Relaxed structures from a DFT study of Be at the Σ5 (310)[001] symmetric tilt grain boundary in bcc Mo

They can include metastable forms and reference structures, such as a clean host or a free molecule. Learned potentials proposed many of the starting structures, and made any amorphous part.

A periodic cell (BeMo130), relaxed in r2SCAN with the first 15 atoms held:
131
Lattice="7.8769 4.9818 0 -7.8769 4.9818 0 0 0 26.3914" pbc="T T T"
Mo -4.726 4.444 0
Mo -1.575 4.444 0
Mo 1.575 4.444 0
Mo 4.726 4.444 0
Mo 0 9.426 0
Mo -1.998 1.502 1.194
Mo 1.153 1.502 1.194
Mo -3.573 6.484 1.194
Mo -0.422 6.484 1.194
Mo 2.728 6.484 1.194
Mo -1.153 1.502 25.198
Mo 1.998 1.502 25.198
Mo -2.728 6.484 25.198
Mo 0.422 6.484 25.198
Mo 3.573 6.484 25.198
Mo -3.457 3.498 2.107
Mo -0.307 3.497 2.105
Mo 2.844 3.498 2.106
Mo -1.882 8.48 2.105
Mo 1.269 8.479 2.105
Mo -0.321 0.487 3.103
Mo -5.047 5.468 3.1
Mo -1.895 5.468 3.103
Mo 1.256 5.469 3.103
Mo 4.406 5.469 3.103
Mo -1.88 2.497 4.106
Mo 1.271 2.498 4.104
Mo -3.454 7.479 4.104
Mo -0.303 7.479 4.106
Mo 2.846 7.48 4.106
Mo -6.599 4.48 5.084
Mo -3.447 4.483 5.089
Mo -0.298 4.483 5.089
Mo 2.854 4.485 5.088
Mo 6.005 4.483 5.088
Mo -0.294 1.492 6.076
Mo -5.019 6.47 6.067
Mo -1.867 6.473 6.077
Mo 1.281 6.474 6.081
Mo 4.432 6.476 6.077
Mo -5.015 3.492 7.086
Mo -1.862 3.493 7.085
Mo 1.286 3.491 7.08
Mo 4.442 3.491 7.074
Mo -0.286 8.471 7.086
Mo -6.578 5.474 8.062
Mo -3.426 5.479 8.077
Mo -0.28 5.483 8.085
Mo 2.872 5.492 8.081
Mo 6.029 5.489 8.08
Mo 2.887 2.481 9.015
Mo -3.425 2.489 9.062
Mo -0.275 2.487 9.056
Mo -1.839 7.463 9.054
Mo 1.302 7.466 9.069
Mo 1.3 4.499 10.043
Mo 4.479 4.521 10.021
Mo -4.998 4.483 10.067
Mo -1.849 4.488 10.074
Mo -0.275 9.468 10.069
Mo 1.334 1.47 10.986
Mo -3.392 6.448 11.048
Mo -1.826 1.493 11.093
Mo -0.26 6.45 11.095
Mo 2.871 6.483 11.094
Mo 2.959 3.531 11.822
Mo -3.498 3.47 11.987
Mo -0.289 3.455 12.002
Mo -1.915 8.456 11.978
Mo 1.206 8.47 11.993
Mo -0.007 0.548 13.239
Be 1.576 2.35 13.196
Mo 1.579 5.374 13.194
Mo -4.715 5.532 13.151
Mo -1.586 5.5 13.201
Mo 4.743 5.498 13.189
Mo -2.807 3.472 14.415
Mo 3.443 3.455 14.391
Mo -1.224 8.45 14.406
Mo 1.949 8.465 14.401
Mo 0.195 3.53 14.572
Mo -1.332 1.466 15.343
Mo 3.414 6.45 15.297
Mo -2.897 6.475 15.3
Mo 0.282 6.483 15.299
Mo 1.819 1.47 15.406
Mo -4.451 4.488 16.323
Mo 1.851 4.5 16.349
Mo 5 4.489 16.318
Mo 0.272 9.467 16.324
Mo -1.328 4.524 16.37
Mo -2.885 2.482 17.337
Mo 3.429 2.488 17.336
Mo -1.298 7.472 17.329
Mo 1.852 7.468 17.323
Mo 0.268 2.481 17.377
Mo -6.023 5.476 18.332
Mo -2.877 5.489 18.315
Mo 0.28 5.493 18.313
Mo 3.432 5.483 18.309
Mo 6.579 5.48 18.317
Mo -4.441 3.49 19.306
Mo -1.292 3.492 19.317
Mo 1.864 3.491 19.313
Mo 5.012 3.494 19.307
Mo 0.287 8.473 19.306
Mo 0.291 1.489 20.325
Mo -4.434 6.474 20.315
Mo -1.283 6.476 20.315
Mo 1.868 6.475 20.311
Mo 5.016 6.475 20.314
Mo -6 4.48 21.308
Mo -2.851 4.484 21.305
Mo 0.301 4.484 21.304
Mo 3.452 4.483 21.304
Mo 6.601 4.483 21.304
Mo -1.271 2.498 22.29
Mo 1.881 2.499 22.289
Mo -2.845 7.48 22.286
Mo 0.305 7.48 22.286
Mo 3.454 7.479 22.286
Mo 0.321 0.487 23.292
Mo -4.405 5.47 23.289
Mo -1.255 5.47 23.289
Mo 1.895 5.471 23.289
Mo 5.046 5.469 23.288
Mo -2.844 3.498 24.29
Mo 0.306 3.499 24.289
Mo 3.457 3.497 24.29
Mo -1.27 8.48 24.288
Mo 1.881 8.48 24.29

A periodic cell (BeMo129), relaxed in r2SCAN with the first 15 atoms held:
130
Lattice="7.8769 4.9818 0 -7.8769 4.9818 0 0 0 26.3914" pbc="T T T"
Mo -4.726 4.444 0
Mo -1.575 4.444 0
Mo 1.575 4.444 0
Mo 4.726 4.444 0
Mo 0 9.426 0
Mo -1.998 1.502 1.194
Mo 1.153 1.502 1.194
Mo -3.573 6.484 1.194
Mo -0.422 6.484 1.194
Mo 2.728 6.484 1.194
Mo -1.153 1.502 25.198
Mo 1.998 1.502 25.198
Mo -2.728 6.484 25.198
Mo 0.422 6.484 25.198
Mo 3.573 6.484 25.198
Mo -3.464 3.504 2.12
Mo -0.314 3.504 2.12
Mo 2.836 3.505 2.122
Mo -1.89 8.486 2.119
Mo 1.261 8.486 2.121
Mo -0.33 0.496 3.119
Mo -5.055 5.478 3.114
Mo -1.906 5.481 3.122
Mo 1.244 5.477 3.114
Mo 4.395 5.477 3.12
Mo -1.894 2.509 4.123
Mo 1.258 2.51 4.125
Mo -3.469 7.488 4.128
Mo -0.319 7.488 4.124
Mo 2.833 7.492 4.126
Mo -6.617 4.497 5.114
Mo -3.466 4.498 5.115
Mo -0.315 4.498 5.113
Mo 2.838 4.496 5.116
Mo 5.987 4.495 5.111
Mo -0.313 1.507 6.104
Mo -5.034 6.487 6.104
Mo -1.888 6.494 6.125
Mo 1.26 6.486 6.1
Mo 4.411 6.488 6.107
Mo -5.035 3.507 7.121
Mo -1.889 3.51 7.114
Mo 1.265 3.507 7.119
Mo 4.415 3.506 7.116
Mo -0.314 8.485 7.102
Mo -6.6 5.502 8.105
Mo -3.457 5.509 8.124
Mo -0.308 5.506 8.114
Mo 2.844 5.498 8.113
Mo 5.991 5.504 8.104
Mo -3.456 2.505 9.091
Mo -0.307 2.513 9.088
Mo 2.85 2.5 9.1
Mo 1.271 7.474 9.082
Mo -1.885 7.511 9.164
Mo -0.28 9.52 10.04
Mo -5.021 4.524 10.104
Mo -1.893 4.509 10.109
Mo 1.266 4.514 10.097
Mo 4.423 4.515 10.111
Mo -1.868 1.453 11.115
Mo 1.285 1.507 11.1
Mo -0.309 6.5 11.11
Mo 2.849 6.479 11.105
Mo -3.401 6.528 11.162
Be -1.761 8.62 11.804
Mo -3.558 3.471 11.998
Mo -0.393 3.486 11.988
Mo 2.765 3.486 11.998
Mo 1.134 8.486 11.981
Mo -0.032 0.498 13.175
Mo 4.753 5.37 13.192
Mo -4.722 5.506 13.196
Mo -1.584 5.478 13.184
Mo 1.557 5.496 13.197
Mo -1.241 8.381 14.267
Mo -2.754 3.433 14.382
Mo 0.396 3.437 14.381
Mo 3.529 3.432 14.393
Mo 1.989 8.413 14.362
Mo -1.294 1.432 15.281
Mo 1.855 1.435 15.299
Mo -2.869 6.42 15.296
Mo 0.277 6.439 15.271
Mo 3.452 6.42 15.26
Mo 0.282 9.424 16.248
Mo 5.038 4.445 16.282
Mo -4.427 4.453 16.288
Mo -1.266 4.454 16.292
Mo 1.881 4.466 16.29
Mo -2.85 2.445 17.292
Mo 0.3 2.442 17.295
Mo 3.452 2.448 17.306
Mo -1.273 7.436 17.276
Mo 1.871 7.438 17.291
Mo -2.841 5.45 18.283
Mo 6.607 5.448 18.272
Mo -5.996 5.452 18.282
Mo 0.307 5.454 18.28
Mo 3.458 5.454 18.272
Mo -4.417 3.464 19.274
Mo -1.267 3.462 19.275
Mo 1.885 3.467 19.277
Mo 5.038 3.462 19.274
Mo 0.31 8.448 19.262
Mo 0.311 1.468 20.285
Mo -4.416 6.449 20.286
Mo 5.037 6.45 20.284
Mo -1.264 6.452 20.28
Mo 1.886 6.451 20.285
Mo -5.985 4.464 21.28
Mo -2.834 4.464 21.28
Mo 0.317 4.465 21.281
Mo 3.466 4.465 21.277
Mo 6.618 4.464 21.278
Mo -1.256 2.483 22.267
Mo 1.895 2.483 22.265
Mo -2.83 7.465 22.266
Mo 0.321 7.466 22.262
Mo 3.47 7.465 22.265
Mo 0.33 0.478 23.274
Mo -4.396 5.46 23.276
Mo -1.245 5.461 23.274
Mo 1.905 5.461 23.274
Mo 5.056 5.46 23.275
Mo -2.835 3.494 24.274
Mo 0.316 3.494 24.275
Mo 3.467 3.494 24.273
Mo -1.259 8.476 24.275
Mo 1.89 8.475 24.274

A periodic cell (BeMo130), relaxed in r2SCAN with the first 15 atoms held:
131
Lattice="7.8769 4.9818 0 -7.8769 4.9818 0 0 0 26.3914" pbc="T T T"
Mo -4.726 4.444 0
Mo -1.575 4.444 0
Mo 1.575 4.444 0
Mo 4.726 4.444 0
Mo 0 9.426 0
Mo -1.998 1.502 1.194
Mo 1.153 1.502 1.194
Mo -3.573 6.484 1.194
Mo -0.422 6.484 1.194
Mo 2.728 6.484 1.194
Mo -1.153 1.502 25.198
Mo 1.998 1.502 25.198
Mo -2.728 6.484 25.198
Mo 0.422 6.484 25.198
Mo 3.573 6.484 25.198
Mo -3.489 3.481 2.106
Mo -0.339 3.482 2.104
Mo 2.813 3.481 2.104
Mo -1.914 8.464 2.106
Mo 1.237 8.464 2.102
Mo -0.366 0.462 3.1
Mo -5.092 5.443 3.098
Mo -1.941 5.444 3.099
Mo 1.21 5.442 3.1
Mo 4.361 5.441 3.1
Mo -1.947 2.461 4.105
Mo 1.204 2.46 4.108
Mo -3.522 7.443 4.108
Mo -0.373 7.441 4.108
Mo 2.779 7.44 4.104
Mo -6.682 4.434 5.08
Mo -3.53 4.435 5.084
Mo -0.38 4.435 5.083
Mo 2.771 4.436 5.086
Mo 5.92 4.439 5.088
Mo -0.394 1.437 6.081
Mo -5.118 6.417 6.073
Mo -1.968 6.419 6.074
Mo 1.184 6.416 6.077
Mo 4.334 6.415 6.081
Mo -5.132 3.421 7.075
Mo -1.985 3.427 7.085
Mo 1.17 3.43 7.085
Mo 4.322 3.425 7.093
Mo -0.407 8.404 7.085
Mo -6.722 5.404 8.046
Mo -3.561 5.402 8.062
Mo -0.41 5.396 8.064
Mo 2.746 5.406 8.075
Mo 5.886 5.409 8.083
Mo 2.732 2.412 9.045
Mo -1.999 7.393 9.049
Mo 1.153 7.38 9.047
Mo -3.564 2.394 9.068
Mo -0.428 2.416 9.059
Mo -5.192 4.367 10.012
Mo -2.022 4.397 10.081
Mo 1.166 4.407 10.071
Mo 4.306 4.387 10.101
Mo -0.452 9.37 10.07
Mo 1.1 1.422 10.955
Mo -3.624 6.311 11.031
Mo -0.418 6.333 10.987
Mo 2.765 6.367 11.044
Mo -1.982 1.411 11.061
Mo -0.497 3.46 12.03
Mo 0.94 8.236 12.045
Mo -3.746 3.421 12.053
Mo 2.651 3.358 12.055
Mo -2.14 8.321 12.068
Be -5.527 5.056 12.342
Mo -0.061 0.539 13.13
Mo 1.653 5.53 13.229
Mo 4.739 5.518 13.182
Mo -1.324 5.61 13.286
Mo -3.942 5.95 13.618
Mo 0.489 3.514 14.403
Mo -2.636 3.554 14.391
Mo -5.768 3.654 14.363
Mo -1.11 8.558 14.417
Mo 3.59 3.603 14.457
Mo -1.179 1.56 15.312
Mo 2.007 1.582 15.33
Mo 0.44 6.575 15.321
Mo 3.551 6.592 15.294
Mo -2.625 6.609 15.527
Mo -4.285 4.575 16.347
Mo 1.98 4.593 16.345
Mo 0.439 9.569 16.294
Mo -1.127 4.55 16.352
Mo 5.144 4.6 16.357
Mo -2.737 2.564 17.331
Mo 0.413 2.552 17.335
Mo 1.998 7.557 17.316
Mo 3.553 2.574 17.368
Mo -1.131 7.562 17.374
Mo -5.896 5.554 18.32
Mo 0.416 5.551 18.324
Mo 3.555 5.561 18.313
Mo 6.71 5.555 18.317
Mo -2.739 5.541 18.359
Mo -1.174 3.547 19.316
Mo -4.326 3.55 19.313
Mo 1.969 3.551 19.317
Mo 5.124 3.558 19.328
Mo 0.406 8.538 19.308
Mo 0.385 1.542 20.319
Mo -4.343 6.525 20.324
Mo -1.188 6.525 20.329
Mo 1.961 6.526 20.314
Mo 5.112 6.527 20.314
Mo -5.923 4.524 21.307
Mo -2.773 4.52 21.317
Mo 0.379 4.525 21.308
Mo 3.527 4.527 21.307
Mo 6.678 4.526 21.307
Mo -1.207 2.531 22.289
Mo 1.942 2.532 22.29
Mo -2.784 7.512 22.293
Mo 0.369 7.515 22.287
Mo 3.519 7.513 22.289
Mo 0.361 0.512 23.29
Mo -4.365 5.493 23.291
Mo -1.214 5.493 23.294
Mo 1.936 5.494 23.288
Mo 5.087 5.493 23.288
Mo -2.82 3.509 24.291
Mo 0.331 3.51 24.289
Mo 3.483 3.511 24.287
Mo -1.243 8.492 24.287
Mo 1.907 8.492 24.287

A periodic cell (BeMo129), relaxed in r2SCAN with the first 15 atoms held:
130
Lattice="7.8769 4.9818 0 -7.8769 4.9818 0 0 0 26.3914" pbc="T T T"
Mo -4.726 4.444 0
Mo -1.575 4.444 0
Mo 1.575 4.444 0
Mo 4.726 4.444 0
Mo 0 9.426 0
Mo -1.998 1.502 1.194
Mo 1.153 1.502 1.194
Mo -3.573 6.484 1.194
Mo -0.422 6.484 1.194
Mo 2.728 6.484 1.194
Mo -1.153 1.502 25.198
Mo 1.998 1.502 25.198
Mo -2.728 6.484 25.198
Mo 0.422 6.484 25.198
Mo 3.573 6.484 25.198
Mo -3.474 3.495 2.119
Mo -0.324 3.494 2.114
Mo 2.828 3.495 2.118
Mo -1.898 8.477 2.118
Mo 1.253 8.477 2.112
Mo -0.34 0.483 3.117
Mo -5.068 5.463 3.115
Mo -1.916 5.464 3.116
Mo 1.235 5.465 3.115
Mo 4.386 5.463 3.115
Mo -1.907 2.491 4.122
Mo 1.245 2.49 4.125
Mo -3.485 7.471 4.122
Mo -0.336 7.471 4.126
Mo 2.817 7.472 4.123
Mo -6.633 4.472 5.103
Mo -3.484 4.478 5.118
Mo -0.337 4.472 5.105
Mo 2.816 4.473 5.111
Mo 5.967 4.473 5.11
Mo -0.336 1.477 6.108
Mo -5.062 6.46 6.093
Mo -1.912 6.462 6.099
Mo 1.237 6.46 6.105
Mo 4.389 6.462 6.102
Mo -5.066 3.479 7.109
Mo -1.913 3.479 7.106
Mo 1.237 3.476 7.11
Mo 4.389 3.478 7.106
Mo -0.336 8.456 7.112
Mo -6.64 5.459 8.095
Mo -3.487 5.484 8.148
Mo -0.33 5.459 8.103
Mo 2.819 5.473 8.111
Mo 5.964 5.472 8.106
Mo -3.487 2.453 9.093
Mo -0.345 2.468 9.088
Mo 2.801 2.476 9.067
Mo 1.241 7.446 9.086
Mo -1.9 7.458 9.077
Mo 4.374 4.435 10.1
Mo -5.075 4.466 10.082
Mo -1.916 4.466 10.077
Mo 1.242 4.483 10.097
Mo -0.349 9.457 10.102
Be -3.501 6.406 10.908
Mo -1.882 1.452 11.098
Mo 1.312 1.46 11.07
Mo -0.377 6.445 11.089
Mo 2.83 6.457 11.112
Mo 2.738 3.421 12.006
Mo -3.551 3.538 11.978
Mo -0.406 3.462 11.99
Mo -2.066 8.375 12.027
Mo 1.139 8.447 12.004
Mo -0.015 0.537 13.168
Mo -1.549 5.48 13.215
Mo 1.584 5.498 13.202
Mo 4.732 5.497 13.177
Mo -4.691 5.609 13.172
Mo -2.723 3.462 14.382
Mo 0.425 3.475 14.386
Mo 3.57 3.501 14.395
Mo -1.146 8.463 14.366
Mo 2.026 8.507 14.356
Mo -1.246 1.48 15.306
Mo 1.913 1.489 15.285
Mo -2.821 6.476 15.275
Mo 0.33 6.471 15.293
Mo 3.474 6.476 15.285
Mo -4.378 4.504 16.289
Mo -1.235 4.497 16.297
Mo 1.915 4.503 16.305
Mo 5.073 4.499 16.301
Mo 0.351 9.483 16.289
Mo -2.815 2.488 17.305
Mo 0.336 2.489 17.306
Mo 3.488 2.491 17.299
Mo -1.237 7.47 17.299
Mo 1.913 7.476 17.294
Mo -5.963 5.487 18.284
Mo -2.813 5.486 18.284
Mo 0.337 5.487 18.288
Mo 3.488 5.488 18.287
Mo 6.64 5.485 18.291
Mo -4.391 3.497 19.279
Mo -1.24 3.494 19.282
Mo 1.912 3.495 19.284
Mo 5.064 3.495 19.281
Mo 0.337 8.476 19.278
Mo 0.335 1.494 20.291
Mo -4.391 6.477 20.291
Mo -1.241 6.476 20.291
Mo 1.91 6.478 20.288
Mo 5.061 6.476 20.292
Mo -5.966 4.485 21.284
Mo -2.816 4.486 21.284
Mo 0.336 4.485 21.286
Mo 3.486 4.487 21.285
Mo 6.637 4.484 21.285
Mo -1.241 2.5 22.27
Mo 1.91 2.499 22.27
Mo -2.817 7.482 22.27
Mo 0.334 7.481 22.269
Mo 3.485 7.483 22.27
Mo 0.339 0.49 23.277
Mo -4.387 5.472 23.277
Mo -1.237 5.472 23.277
Mo 1.914 5.473 23.276
Mo 5.065 5.472 23.277
Mo -2.83 3.5 24.277
Mo 0.32 3.499 24.278
Mo 3.47 3.5 24.277
Mo -1.256 8.482 24.276
Mo 1.896 8.481 24.276

A periodic cell (BeMo129), relaxed in r2SCAN with the first 15 atoms held:
130
Lattice="7.8769 4.9818 0 -7.8769 4.9818 0 0 0 26.3914" pbc="T T T"
Mo -4.726 4.444 0
Mo -1.575 4.444 0
Mo 1.575 4.444 0
Mo 4.726 4.444 0
Mo 0 9.426 0
Mo -1.998 1.502 1.194
Mo 1.153 1.502 1.194
Mo -3.573 6.484 1.194
Mo -0.422 6.484 1.194
Mo 2.728 6.484 1.194
Mo -1.153 1.502 25.198
Mo 1.998 1.502 25.198
Mo -2.728 6.484 25.198
Mo 0.422 6.484 25.198
Mo 3.573 6.484 25.198
Mo -3.471 3.501 2.119
Mo -0.321 3.497 2.115
Mo 2.83 3.5 2.119
Mo -1.896 8.48 2.12
Mo 1.255 8.479 2.12
Mo -0.337 0.487 3.115
Mo -5.066 5.471 3.12
Mo -1.914 5.47 3.116
Mo 1.237 5.468 3.117
Mo 4.391 5.471 3.117
Mo -1.906 2.496 4.125
Mo 1.244 2.494 4.126
Mo -3.48 7.477 4.12
Mo -0.332 7.482 4.133
Mo 2.816 7.477 4.119
Mo -6.634 4.478 5.106
Mo -3.483 4.478 5.115
Mo -0.33 4.48 5.108
Mo 2.821 4.481 5.114
Mo 5.974 4.479 5.105
Mo -0.333 1.487 6.098
Mo -5.058 6.47 6.104
Mo -1.908 6.471 6.098
Mo 1.245 6.472 6.102
Mo 4.392 6.469 6.103
Mo -5.059 3.482 7.106
Mo -1.906 3.494 7.111
Mo 1.242 3.493 7.108
Mo 4.391 3.484 7.104
Mo -0.335 8.479 7.154
Mo -6.631 5.482 8.098
Mo -3.478 5.483 8.104
Mo -0.33 5.462 8.104
Mo 2.817 5.479 8.101
Mo 5.959 5.485 8.08
Mo -0.329 2.425 9.105
Mo -3.478 2.487 9.082
Mo 2.815 2.484 9.086
Mo -1.919 7.453 9.069
Mo 1.246 7.468 9.081
Be -0.371 9.479 9.984
Mo -5.108 4.496 10.078
Mo -1.921 4.495 10.092
Mo 1.248 4.493 10.088
Mo 4.445 4.497 10.078
Mo -1.877 1.481 11.084
Mo 1.26 1.477 11.096
Mo -3.464 6.47 11.092
Mo -0.325 6.5 11.053
Mo 2.831 6.471 11.082
Mo -3.577 3.475 11.989
Mo -0.414 3.488 11.995
Mo 2.745 3.488 11.988
Mo -1.964 8.479 11.978
Mo 1.144 8.461 11.964
Mo 0.008 0.52 13.173
Mo -4.729 5.524 13.187
Mo -1.578 5.53 13.184
Mo 1.579 5.522 13.176
Mo 4.745 5.508 13.176
Mo 1.989 8.448 14.343
Mo -2.728 3.478 14.372
Mo 0.432 3.477 14.377
Mo 3.578 3.464 14.374
Mo -1.16 8.44 14.367
Mo -1.257 1.473 15.281
Mo 1.892 1.468 15.297
Mo -2.832 6.454 15.305
Mo 0.319 6.457 15.299
Mo 3.47 6.456 15.291
Mo -4.393 4.484 16.291
Mo -1.238 4.484 16.291
Mo 1.914 4.487 16.293
Mo 5.064 4.489 16.293
Mo 0.336 9.467 16.29
Mo -2.821 2.479 17.298
Mo 0.329 2.477 17.3
Mo 3.48 2.478 17.302
Mo -1.245 7.46 17.3
Mo 1.906 7.461 17.295
Mo -5.973 5.475 18.286
Mo -2.821 5.475 18.288
Mo 0.33 5.474 18.288
Mo 3.482 5.475 18.285
Mo 6.631 5.476 18.283
Mo -4.396 3.485 19.279
Mo -1.245 3.486 19.279
Mo 1.905 3.486 19.28
Mo 5.055 3.486 19.28
Mo 0.331 8.467 19.278
Mo 0.33 1.486 20.29
Mo -4.395 6.468 20.29
Mo -1.245 6.469 20.29
Mo 1.905 6.469 20.288
Mo 5.056 6.47 20.289
Mo -5.97 4.479 21.284
Mo -2.819 4.479 21.284
Mo 0.332 4.479 21.284
Mo 3.483 4.479 21.284
Mo 6.633 4.48 21.283
Mo -1.245 2.495 22.269
Mo 1.906 2.494 22.27
Mo -2.82 7.477 22.27
Mo 0.331 7.477 22.269
Mo 3.482 7.477 22.269
Mo 0.337 0.487 23.277
Mo -4.389 5.468 23.276
Mo -1.238 5.469 23.276
Mo 1.912 5.469 23.277
Mo 5.064 5.469 23.276
Mo -2.832 3.498 24.276
Mo 0.32 3.498 24.276
Mo 3.47 3.498 24.277
Mo -1.256 8.48 24.277
Mo 1.894 8.48 24.277

A periodic cell (BeMo129), relaxed in r2SCAN with the first 15 atoms held:
130
Lattice="7.8769 4.9818 0 -7.8769 4.9818 0 0 0 26.3914" pbc="T T T"
Mo -4.726 4.444 0
Mo -1.575 4.444 0
Mo 1.575 4.444 0
Mo 4.726 4.444 0
Mo 0 9.426 0
Mo -1.998 1.502 1.194
Mo 1.153 1.502 1.194
Mo -3.573 6.484 1.194
Mo -0.422 6.484 1.194
Mo 2.728 6.484 1.194
Mo -1.153 1.502 25.198
Mo 1.998 1.502 25.198
Mo -2.728 6.484 25.198
Mo 0.422 6.484 25.198
Mo 3.573 6.484 25.198
Mo -3.477 3.496 2.117
Mo -0.327 3.496 2.119
Mo 2.823 3.496 2.119
Mo -1.903 8.477 2.117
Mo 1.248 8.479 2.119
Mo -0.347 0.483 3.116
Mo -5.074 5.466 3.116
Mo -1.923 5.465 3.116
Mo 1.228 5.465 3.116
Mo 4.378 5.465 3.116
Mo -1.92 2.491 4.123
Mo 1.23 2.491 4.123
Mo -3.496 7.472 4.126
Mo -0.344 7.472 4.125
Mo 2.806 7.472 4.123
Mo -6.649 4.475 5.11
Mo -3.497 4.473 5.109
Mo -0.346 4.474 5.112
Mo 2.803 4.474 5.11
Mo 5.954 4.473 5.108
Mo -0.354 1.481 6.106
Mo -5.081 6.466 6.106
Mo -1.928 6.461 6.102
Mo 1.222 6.463 6.105
Mo 4.372 6.46 6.103
Mo -5.086 3.476 7.109
Mo -1.933 3.478 7.114
Mo 1.215 3.479 7.114
Mo 4.369 3.477 7.118
Mo -0.358 8.457 7.115
Mo -6.661 5.467 8.112
Mo -3.51 5.464 8.1
Mo -0.36 5.47 8.114
Mo 2.791 5.463 8.112
Mo 5.945 5.465 8.106
Mo -3.514 2.464 9.083
Mo -0.357 2.473 9.101
Mo 2.792 2.471 9.103
Mo -1.932 7.446 9.096
Mo 1.211 7.45 9.094
Mo -5.107 4.474 10.09
Mo -1.958 4.475 10.097
Mo 1.191 4.486 10.114
Mo 4.359 4.479 10.101
Mo -0.374 9.456 10.101
Mo -1.914 1.468 11.099
Mo 1.216 1.473 11.099
Mo -3.51 6.432 11.076
Mo -0.375 6.433 11.137
Mo 2.809 6.448 11.093
Mo -3.625 3.437 12.015
Mo 2.69 3.471 12.015
Mo -2.034 8.407 12.019
Mo 1.111 8.423 12.014
Mo -0.518 3.528 12.051
Mo 0.006 0.513 13.19
Mo -4.723 5.481 13.182
Mo 1.568 5.498 13.208
Mo 4.726 5.503 13.197
Be -1.193 5.521 13.503
Mo -2.641 3.545 14.32
Mo 0.455 3.475 14.382
Mo 3.616 3.45 14.375
Mo -1.106 8.412 14.373
Mo 2.038 8.46 14.384
Mo -1.234 1.488 15.28
Mo 1.923 1.48 15.292
Mo -2.776 6.458 15.264
Mo 0.388 6.467 15.347
Mo 3.518 6.47 15.294
Mo -4.342 4.504 16.279
Mo -1.192 4.503 16.278
Mo 1.96 4.49 16.308
Mo 5.1 4.492 16.289
Mo 0.366 9.483 16.293
Mo -2.787 2.492 17.282
Mo 0.365 2.483 17.302
Mo 3.515 2.485 17.299
Mo -1.219 7.469 17.304
Mo 1.946 7.475 17.305
Mo -5.938 5.483 18.28
Mo -2.787 5.485 18.282
Mo 0.364 5.481 18.3
Mo 3.518 5.484 18.285
Mo 6.662 5.485 18.284
Mo -4.364 3.494 19.278
Mo -1.217 3.494 19.273
Mo 1.935 3.49 19.284
Mo 5.085 3.49 19.278
Mo 0.359 8.476 19.277
Mo 0.354 1.492 20.289
Mo -4.37 6.475 20.287
Mo -1.222 6.474 20.29
Mo 1.93 6.476 20.291
Mo 5.08 6.474 20.285
Mo -5.95 4.484 21.282
Mo -2.8 4.482 21.28
Mo 0.35 4.482 21.286
Mo 3.502 4.485 21.283
Mo 6.652 4.483 21.284
Mo -1.229 2.498 22.268
Mo 1.922 2.497 22.269
Mo -2.804 7.479 22.269
Mo 0.347 7.48 22.267
Mo 3.499 7.481 22.27
Mo 0.347 0.489 23.276
Mo -4.379 5.471 23.276
Mo -1.228 5.471 23.276
Mo 1.923 5.471 23.277
Mo 5.073 5.471 23.276
Mo -2.825 3.499 24.274
Mo 0.326 3.499 24.276
Mo 3.477 3.499 24.275
Mo -1.248 8.481 24.276
Mo 1.903 8.481 24.274
